First-principles data

Calculations on the saddle-point geometry for P migrating into the stepped Ir(211) surface (1.4 P atoms per nm², between the lowest-energy site up to 2.15 Å below the surface and the lowest-energy site 2.15–4.3 Å below it) with rev-vdW-DF2 (remark: the saddle leads to a state with a displaced host atom) yield a P vib. freq. (fixed host, lower of 2 modes ⊥ to path) of 437 cm^-1 and a higher of the two P vibrational frequencies perpendicular to the path (host atoms fixed) of 495 cm^-1.